We ran ωB97M-V/SMD//B3LYP-D4 on the second transition state in the aqueous cleavage of the Ge-O bond of GeF3-OSiH3 (a cluster model of SiGe's oxide) by F⁻ (3 further explicit waters, etchant at 1 mol/L, associative path; at this point: Ge-F forms and 3 H transfers) and found that its Ge–O(leaving group) Wiberg bond index is 0.67, its intrinsic atomic orbital partial charge on the central germanium atom is 1.83 e, its IAO charge on the leaving O is -1.00 e and its Ge-F Wiberg bond order (forming bond) is 0.10.

When the first transition state in the aqueous cleavage of the Ge-O bond of Ge(OH)3-OGe(OH)3 (a cluster model of GeO2) by acid hydrolysis with H3O⁺ (3 further explicit waters, etchant at 1 mol/L, associative path; at this point: Ge-O forms) is calculated with ωB97M-V/SMD//B3LYP-D4, the Ge–O(leaving group) Wiberg bond index is 0.74, the intrinsic atomic orbital partial charge on the central germanium atom is 1.78 e, the IAO charge on the leaving O is -0.93 e and the Ge-O Wiberg bond order (forming bond) is 0.08.

We ran ωB97M-V/SMD//B3LYP-D4 on the first transition state in the aqueous cleavage of the Ge-O bond of Ge(OH)2F-OSiH3 (a cluster model of SiGe's oxide) by HF2⁻ (3 further explicit waters, etchant at 1 mol/L, associative path; at this point: Ge-F forms) and found that its Ge–O(leaving group) Wiberg bond index is 0.74, its intrinsic atomic orbital partial charge on the central germanium atom is 1.82 e, its IAO charge on the leaving O is -0.98 e and its Ge-F Wiberg bond order (forming bond) is 0.08.

When the intermediate in the aqueous cleavage of the Ge-O bond of Ge(GeH3)3-OH (a cluster model of germanium) by H3PO4 (3 further explicit waters, etchant at 1 mol/L, associative path; at this point: adduct) is calculated with ωB97M-V/SMD//B3LYP-D4, the Ge–O(leaving group) Wiberg bond index is 0.24, the intrinsic atomic orbital partial charge on the central germanium atom is 0.38 e and the IAO charge on the leaving O is -0.75 e.

When transition state 3 in the aqueous-phase Ge–O scission of the GeO₂ model cluster Ge(OH)₃-OGe(OH)₃ by HF (3 further explicit waters, etchant at 1 mol/L, associative path; at this point: Ge-O breaks) is calculated with ωB97M-V/SMD//B3LYP-D4, the Ge–O(leaving group) Wiberg bond index is 0.11, the intrinsic atomic orbital partial charge on the central germanium atom is 1.82 e and the IAO charge on the leaving O is -0.85 e.

We ran ωB97M-V/SMD//B3LYP-D4 on the third intermediate in the aqueous cleavage of the Ge-O bond of GeCl2(OH)-OGeH3 (a cluster model of GeO2) by OH⁻ (3 further explicit waters, etchant at 1 mol/L, associative path; at this point: adduct) and found that its Ge–O(leaving group) Wiberg bond index is 0.36, its intrinsic atomic orbital partial charge on the central germanium atom is 1.45 e and its IAO charge on the leaving O is -0.78 e.

We ran ωB97M-V/SMD//B3LYP-D4 on the initial intermediate in aqueous-phase Ge–O bond breaking by H₃PO₄ in the Ge(OH)F₂–OGe(OH)₃ cluster model of GeO₂ (3 further explicit waters, etchant at 1 mol/L, associative path; at this point: adduct) and found that its Ge–O(leaving group) Wiberg bond index is 0.72, its intrinsic atomic orbital partial charge on the central germanium atom is 1.83 e and its IAO charge on the leaving O is -0.93 e.

We ran ωB97M-V/SMD//B3LYP-D4 on aqueous-phase Ge(OH)₃-OGe(OH)₃ (prior to attack on the bond marked by the dash) and found that its Ge–O(leaving group) Wiberg bond index is 0.73, its intrinsic atomic orbital partial charge on the central germanium atom is 1.80 e, its IAO charge on the leaving O is -0.94 e, its ε_HOMO is -11.494 eV and its E_LUMO (possibly a diffuse state) is 0.254 eV.

When the second transition state for hydrolysis of the Ge–O bond in the GeO₂ cluster model GeCl(OH)₂-OGeH₃ in water (3 further explicit waters, in pure water, associative path; at this point: H transfer) is calculated with ωB97M-V/SMD//B3LYP-D4, the Ge–O(leaving group) Wiberg bond index is 0.73, the intrinsic atomic orbital partial charge on the central germanium atom is 1.62 e and the IAO charge on the leaving O is -0.92 e.

We ran ωB97M-V/SMD//B3LYP-D4 on the second intermediate in the aqueous cleavage of the Ge-O bond of GeH(GeH3)2-OH (a cluster model of germanium) by F⁻ (3 further explicit waters, etchant at 1 mol/L, associative path; at this point: adduct) and found that its Ge–O(leaving group) Wiberg bond index is 0.23, its intrinsic atomic orbital partial charge on the central germanium atom is 0.60 e, its IAO charge on the leaving O is -0.79 e and its Wiberg bond order (WBO) of the new germanium–fluorine bond is 0.45.

We ran ωB97M-V/SMD//B3LYP-D4 on the intermediate in the aqueous cleavage of the Ge-O bond of Ge(GeH3)3-OH (a cluster model of germanium) by H2O2 (keeping its O-O bond) (3 further explicit waters, etchant at 1 mol/L, associative path; at this point: adduct) and found that its Ge–O(leaving group) Wiberg bond index is 0.46, its intrinsic atomic orbital partial charge on the central germanium atom is 0.45 e and its IAO charge on the leaving O is -0.90 e.

When the third intermediate in the aqueous cleavage of the Ge-O bond of Ge(OH)F2-OGe(OH)3 (a cluster model of GeO2) by HF with H3O⁺ (3 further explicit waters, etchant at 1 mol/L, its parts already together, associative path; at this point: adduct) is calculated with ωB97M-V/SMD//B3LYP-D4, the Ge–O(leaving group) Wiberg bond index is 0.45, the intrinsic atomic orbital partial charge on the central germanium atom is 1.84 e and the IAO charge on the leaving O is -0.80 e.

When the second intermediate in the aqueous cleavage of the Ge-O bond of Ge(OH)3-OSiH3 (a cluster model of SiGe's oxide) by HF2⁻ with NH4⁺ (3 further explicit waters, etchant at 1 mol/L, its parts already together, associative path; at this point: adduct) is calculated with ωB97M-V/SMD//B3LYP-D4, the Ge–O(leaving group) Wiberg bond index is 0.32, the intrinsic atomic orbital partial charge on the central germanium atom is 1.77 e, the IAO charge on the leaving O is -0.84 e and the Wiberg bond order (WBO) of the new germanium–fluorine bond is 0.52.

We ran ωB97M-V/SMD//B3LYP-D4 on the first activated complex formed as HF splits the germanium–oxygen bond of GeCl₃-OGeH₃ (a cluster mimicking GeO₂) in aqueous solution (3 further explicit waters, etchant at 1 mol/L, associative path; at this point: Ge-F forms and 2 H transfers) and found that its Ge–O(leaving group) Wiberg bond index is 0.81, its intrinsic atomic orbital partial charge on the central germanium atom is 1.25 e, its IAO charge on the leaving O is -0.89 e and its Ge-F Wiberg bond order (forming bond) is 0.14.

When the second transition state in the aqueous cleavage of the Ge-O bond of Ge(OGeH3)(OH)2-OGeH3 (a cluster model of GeO2) by H2O2 (keeping its O-O bond) (3 further explicit waters, etchant at 1 mol/L, associative path; at this point: Ge-O breaks) is calculated with ωB97M-V/SMD//B3LYP-D4, the Ge–O(leaving group) Wiberg bond index is 0.16, the intrinsic atomic orbital partial charge on the central germanium atom is 1.73 e and the IAO charge on the leaving O is -0.83 e.

We ran ωB97M-V/SMD//B3LYP-D4 on the second transition state in the aqueous cleavage of the Ge-O bond of Ge(OH)3-OSi(OH)3 (a cluster model of SiGe's oxide) by acid hydrolysis with H3O⁺ (3 further explicit waters, etchant at 1 mol/L, associative path; at this point: H transfer) and found that its Ge–O(leaving group) Wiberg bond index is 0.49, its intrinsic atomic orbital partial charge on the central germanium atom is 1.77 e and its IAO charge on the leaving O is -0.87 e.

We ran ωB97M-V/SMD//B3LYP-D4 on the second intermediate in the aqueous cleavage of the Ge-O bond of GeCl(OH)2-OGeH3 (a cluster model of GeO2) by OH⁻ (3 further explicit waters, etchant at 1 mol/L, associative path; at this point: adduct) and found that its Ge–O(leaving group) Wiberg bond index is 0.38, its intrinsic atomic orbital partial charge on the central germanium atom is 1.57 e and its IAO charge on the leaving O is -0.79 e.

When the third intermediate in the aqueous cleavage of the Ge-O bond of Ge(OH)3-OGe(OH)3 (a cluster model of GeO2) by NH3 (3 further explicit waters, etchant at 1 mol/L, associative path; at this point: adduct) is calculated with ωB97M-V/SMD//B3LYP-D4, the Ge–O(leaving group) Wiberg bond index is 0.25, the intrinsic atomic orbital partial charge on the central germanium atom is 1.67 e, the IAO charge on the leaving O is -0.81 e and the Wiberg bond order (WBO) of the new germanium–nitrogen bond is 0.46.

When the second intermediate in the aqueous cleavage of the Ge-O bond of Ge(OH)3-OGe(OH)3 (a cluster model of GeO2) by acetic acid (3 further explicit waters, etchant at 1 mol/L, associative path; at this point: adduct) is calculated with ωB97M-V/SMD//B3LYP-D4, the Ge–O(leaving group) Wiberg bond index is 0.39, the intrinsic atomic orbital partial charge on the central germanium atom is 1.73 e and the IAO charge on the leaving O is -0.80 e.

When the second transition state in the aqueous cleavage of the Ge-O bond of Ge(OH)3-OH by F⁻ (3 further explicit waters, etchant at 1 mol/L, associative path; at this point: 2 H transfers) is calculated with ωB97M-V/SMD//B3LYP-D4, the Ge–O(leaving group) Wiberg bond index is 0.43, the intrinsic atomic orbital partial charge on the central germanium atom is 1.76 e and the IAO charge on the leaving O is -0.73 e.

When the second intermediate in the aqueous cleavage of the Ge-O bond of Ge(OH)2F-OSiH3 (a cluster model of SiGe's oxide) by acid hydrolysis with H3O⁺ (3 further explicit waters, etchant at 1 mol/L, associative path; at this point: adduct) is calculated with ωB97M-V/SMD//B3LYP-D4, the Ge–O(leaving group) Wiberg bond index is 0.36, the intrinsic atomic orbital partial charge on the central germanium atom is 1.80 e and the IAO charge on the leaving O is -0.82 e.

When the first transition state in the aqueous cleavage of the Ge-O bond of Ge(OH)2F-OGe(OH)3 (a cluster model of GeO2) by H2O2 (keeping its O-O bond) (3 further explicit waters, etchant at 1 mol/L, associative path; at this point: Ge-O forms and H transfer) is calculated with ωB97M-V/SMD//B3LYP-D4, the Ge–O(leaving group) Wiberg bond index is 0.77, the intrinsic atomic orbital partial charge on the central germanium atom is 1.85 e, the IAO charge on the leaving O is -0.91 e and the Ge-O Wiberg bond order (forming bond) is 0.06.

When the second transition state of Ge-O bond breaking during aqueous etching of GeO₂ with HCl (modeled by the Ge(OH)₃-OGeH₃ cluster) (3 further explicit waters, etchant at 1 mol/L, its parts already together, associative path; at this point: Ge-O breaks) is calculated with ωB97M-V/SMD//B3LYP-D4, the Ge–O(leaving group) Wiberg bond index is 0.17, the intrinsic atomic orbital partial charge on the central germanium atom is 1.60 e and the IAO charge on the leaving O is -0.84 e.

When the second intermediate along the reaction coordinate for Ge–O cleavage by OH⁻ in water (GeO₂ modeled as a GeCl₃-OGeH₃ cluster) (3 further explicit waters, etchant at 1 mol/L, associative path; at this point: adduct) is calculated with ωB97M-V/SMD//B3LYP-D4, the Ge–O(leaving group) Wiberg bond index is 0.66, the intrinsic atomic orbital partial charge on the central germanium atom is 1.32 e and the IAO charge on the leaving O is -0.91 e.

We ran ωB97M-V/SMD//B3LYP-D4 on the first intermediate in the aqueous cleavage of the Ge-O bond of GeH(GeH3)2-OH (a cluster model of germanium) by HF2⁻ (3 further explicit waters, etchant at 1 mol/L, associative path; at this point: adduct) and found that its Ge–O(leaving group) Wiberg bond index is 0.48, its intrinsic atomic orbital partial charge on the central germanium atom is 0.58 e, its IAO charge on the leaving O is -0.81 e and its Wiberg bond order (WBO) of the new germanium–fluorine bond is 0.24.

We ran ωB97M-V/SMD//B3LYP-D4 on the third intermediate in the aqueous cleavage of the Ge-O bond of Ge(OH)2F-OSiH3 (a cluster model of SiGe's oxide) by HF2⁻ (3 further explicit waters, etchant at 1 mol/L, associative path; at this point: adduct) and found that its Ge–O(leaving group) Wiberg bond index is 0.35, its intrinsic atomic orbital partial charge on the central germanium atom is 1.79 e and its IAO charge on the leaving O is -0.84 e.

When the third transition state in the aqueous cleavage of the Ge-O bond of Ge(OH)2F-OGe(OH)3 (a cluster model of GeO2) by H2O2 (keeping its O-O bond) (3 further explicit waters, etchant at 1 mol/L, associative path; at this point: Ge-O breaks) is calculated with ωB97M-V/SMD//B3LYP-D4, the Ge–O(leaving group) Wiberg bond index is 0.18, the intrinsic atomic orbital partial charge on the central germanium atom is 1.80 e and the IAO charge on the leaving O is -0.83 e.

When the first transition state in the aqueous cleavage of the Ge-O bond of Ge(OH)2F-OSiH3 (a cluster model of SiGe's oxide) by HF with H3O⁺ (3 further explicit waters, etchant at 1 mol/L, its parts already together, associative path; at this point: Ge-F forms and H transfer) is calculated with ωB97M-V/SMD//B3LYP-D4, the Ge–O(leaving group) Wiberg bond index is 0.79, the intrinsic atomic orbital partial charge on the central germanium atom is 1.83 e, the IAO charge on the leaving O is -0.96 e and the Ge-F Wiberg bond order (forming bond) is 0.14.

We ran ωB97M-V/SMD//B3LYP-D4 on the second transition state in the aqueous cleavage of the Ge-O bond of GeCl(OH)2-OGeH3 (a cluster model of GeO2) by OH⁻ (3 further explicit waters, etchant at 1 mol/L, associative path; at this point: 2 H transfers) and found that its Ge–O(leaving group) Wiberg bond index is 0.43, its intrinsic atomic orbital partial charge on the central germanium atom is 1.58 e and its IAO charge on the leaving O is -0.81 e.

We ran ωB97M-V/SMD//B3LYP-D4 on the fourth transition state in the aqueous cleavage of the Ge-O bond of GeF3-OGe(OH)3 (a cluster model of GeO2) by HF with H3O⁺ (3 further explicit waters, etchant at 1 mol/L, its parts already together, associative path; at this point: Ge-O breaks and H transfer) and found that its Ge–O(leaving group) Wiberg bond index is 0.15, its intrinsic atomic orbital partial charge on the central germanium atom is 1.88 e and its IAO charge on the leaving O is -0.78 e.

When Ge(OH)₃-OGeH₃ (GeO₂ cluster model) + HF + H₃O⁺ at TS1 of aqueous Ge-O bond cleavage (3 further explicit waters, etchant at 1 mol/L, its parts already together, associative path; at this point: Ge-F forms and 2 H transfers) is calculated with ωB97M-V/SMD//B3LYP-D4, the Ge–O(leaving group) Wiberg bond index is 0.75, the intrinsic atomic orbital partial charge on the central germanium atom is 1.76 e, the IAO charge on the leaving O is -0.91 e and the Ge-F Wiberg bond order (forming bond) is 0.17.

When the first transition state in the aqueous cleavage of the Ge-O bond of GeH3-OH by HCl (3 further explicit waters, etchant at 1 mol/L, its parts already together, associative path; at this point: Ge-Cl forms and 2 H transfers) is calculated with ωB97M-V/SMD//B3LYP-D4, the Ge–O(leaving group) Wiberg bond index is 0.63, the intrinsic atomic orbital partial charge on the central germanium atom is 0.77 e, the IAO charge on the leaving O is -0.85 e and the Ge-Cl Wiberg bond order (forming bond) is 0.14.